DFT results

transition-state theory on optB88-vdW//r2SCAN+rVV10 (no better than guessing on published processes) predicts that the initial uptake of bis(2,4-dimethylpentadienyl)ruthenium with no inhibitor on clean Ru(0001) vs. amorphous TiO2 with 4.1 OH/nm² (precursor at 10 Pa) (remark: r2SCAN+rVV10 missed its lab check on sticking probabilities; first steps on ideal surfaces, not a film's selectivity; one patch of a glass that a learned potential made; this approach missed its lab check on selectivity; uptake on Ru(0001) may be too high; uptake on TiO2 may be too high) has a log10 of the uptake rate ratio of Ru(0001) to TiO2 at 150 °C of 0.1, a log10 of the uptake rate ratio of Ru(0001) to TiO2 at 250 °C of 0.1 and a log10 of the uptake rate ratio of Ru(0001) to TiO2 at 350 °C of 0.1.